{"compound": "phosphorus-doped 2H-WSe₂ (P63/mmc) at a doping level of 3.2×10²⁰ atoms/cm³ (1% Se-site substitution)", "system": "bulk, supercell model with neutral dopants, fixed undoped r2SCAN+rVV10 lattice, Wyckoff site symmetry 3m", "method": "r2SCAN+rVV10", "remark": "not checked against measurements", "mean nearest-neighbour distance of phosphorus [angstrom]": 2.424, "deviation of the phosphorus position from the ideal site [angstrom]": 0.12, "average distance from the original host atom to its nearest neighbors before substitution [angstrom]": 2.533}